DFT results

amorphous InGaZnO4 with a low mass density of 5.53 g cm⁻³, O atom (bonded to 1 Ga and 2 Zn at 1.80 to 1.97 Å), defect-free, quenched sample 1 by LAK on r2SCAN geometries (remark: such values missed their lab check; a learned potential made the glass; the sign means little, as η is near 1) -> NQCC C_Q for ¹⁷O -4.12 MHz